DFT results

* O6 Pb2 Sn1 Ti1 (P4/mmm): DFT-r2SCAN (remark: doubtful: it includes the strain energy of another functional's geometry) formation energy -2.10 eV/atom
* Co1 Cu1 Ga1 Ni1 (F-43m): RPBE formation energy -0.05 eV/atom
* N3 Nb2 V1 (Immm): revPBE (remark: doubtful: it includes the strain energy of another functional's geometry) formation energy -1.00 eV/atom
* Cr1 O8 Ta3 (Immm): DFT-r2SCAN (remark: doubtful: it includes the strain energy of another functional's geometry) formation energy -2.85 eV/atom
* YRu4Al8 (I4/mmm): DFT-PBEsol formation energy -0.53 eV/atom
* Ag9InSb2 (P-6m2): optB88-vdW formation energy 0.14 eV/atom
* ordered Ga0.8In0.2N (Immm): PET-OMat-S (machine-learned potential) formation energy 0.06 eV/atom
* Ge1 Pb1 Si14 (P-42m): DFT-PBE formation energy 0.09 eV/atom
* ordered AlAs0.5Sb0.5 (P-4m2): rVV10 (remark: doubtful: it includes the strain energy of another functional's geometry) formation energy -0.29 eV/atom
* alpha-cuprous aluminum tetrachloride: DFT-PBEsol formation energy -1.20 eV/atom
* Ga2AlPAs2 (P3m1): DFT-r2SCAN formation energy -0.54 eV/atom
* Mo1 Si8 V1 W2 (Cmmm): DFT-PBEsol formation energy -0.51 eV/atom
* Co1 Cu1 Mo9 Pt1 (P4mm): DFT-PBE (remark: doubtful: it includes the strain energy of another functional's geometry) formation energy 0.12 eV/atom
* Al4AsP3 (P-43m): PBE+D3(BJ) (remark: doubtful: it includes the strain energy of another functional's geometry) formation energy -0.53 eV/atom
* anti-Ruddlesden-Popper Sr4Sb2O (I4/mmm): DFT-r2SCAN formation energy -1.83 eV/atom
* Sb2 Se5 Sn2 (Cm): SCAN (remark: doubtful: it includes the strain energy of another functional's geometry) formation energy -0.27 eV/atom [experimental value: Sb2 Se5 Sn2 (phase not stated): formation enthalpy -338.6 kJ/mol (298 K, EMF)]
* TiMoS4 (P-6m2): PET-MAD-S 1.6 (machine-learned potential) (remark: doubtful: it includes the strain energy of another functional's geometry) formation energy -1.16 eV/atom
* Ge1 Ni1 Pt3 Si3 (Pm): PET-OMat-S (machine-learned potential) formation energy -0.56 eV/atom
* Br4 Li1 Sc1 (Cmmm): PBE+D3(BJ) formation energy -1.85 eV/atom
* Ag1 P2 Se6 W1 (C2): rev-vdW-DF2 formation energy -0.04 eV/atom
* C3 Hf1 Si2 (P3m1): DFT (LDA) (remark: doubtful: it includes the strain energy of another functional's geometry) formation energy -0.09 eV/atom
* In3AuSn (Cm): DFT-r2SCAN (remark: doubtful: it includes the strain energy of another functional's geometry) formation energy -0.05 eV/atom
* Cu1 P1 S2 (Pnma): optB88-vdW (remark: doubtful: it includes the strain energy of another functional's geometry) formation energy -0.22 eV/atom
* Al1 Ga1 N1 Sb1 (P3m1): DFT-PBE formation energy -0.32 eV/atom
* K2VF6 (Cmcm): PBE+U formation energy -3.17 eV/atom
* Hg1 Pb1 Sb2 Te5 (P3m1): rev-vdW-DF2 formation energy -0.15 eV/atom
* Pb2Ge2Se3Te3 (Cm): DFT (LDA) formation energy -0.14 eV/atom
* germanium monoxide (GeO) (Cmce): SevenNet-l3i5 (machine-learned potential) (remark: doubtful: it includes the strain energy of another functional's geometry) formation energy -0.98 eV/atom [experimental value: GeO (phase not stated): formation enthalpy -261.9 kJ/mol (298 K)]
* Al2 As8 B5 Sc1 (Cm): DFT-PBEsol formation energy 0.05 eV/atom
* Co7 Cu1 (Cmm2): DFT-PBE formation energy 0.07 eV/atom
* ScInN2 (R-3m): DFT (LDA) (remark: doubtful: it includes the strain energy of another functional's geometry) formation energy -1.16 eV/atom
* Co2 Fe2 Ni1 (I4mm): MACE-MPA-0 (machine-learned potential) formation energy 0.02 eV/atom